We ran HSE06 on antimony on the hafnium site in ordered Hf<sub>0.5</sub>Zr<sub>0.5</sub>O<sub>2</sub> [No. 7] (polar orthorhombic phase, Hf and Zr in alternate (001) planes, charge 0, spin 1/2, about C1 symmetry, nucleus: O with 2 Zr at 2.11 to 2.23 Å, 1 Hf at 2.19 Å and 1 Sb at 2.33 Å, 2.33 Å from the atom with the most spin) (remark: this charge is never the stable one) and found that its isotropic ¹⁷O HFCC is -52.5 MHz, its anisotropic ¹⁷O hyperfine coupling constant b (A∥ = a + 2b) is -14.6 MHz, its ¹⁷O quadrupole coupling constant is -2.18 MHz, its asymmetry parameter η is 0.13, its site spin magnetisation (Voronoi-cell integration) is 0.099 electrons and its atomic s spin population ρ<sub>s</sub> (PAW sphere) is 0.006 electrons.
We ran PBEsol on r2SCAN+rVV10 geometries on a shorted metal-ferroelectric-metal structure of Pca2_1 HfO<sub>2</sub>(001) with Mo(110) as top and bottom electrodes (8 cation planes thick, bcc Mo strained to fit the film, abrupt single-domain model, polarization counted from cubic fluorite, with 1 O removed for each outermost cation at its top interface) (remark: not checked against measurements) and found that its Φ<sub>Bn</sub>(P↑) − Φ<sub>Bn</sub>(P↓), averaged over both interfaces is -0.75 eV.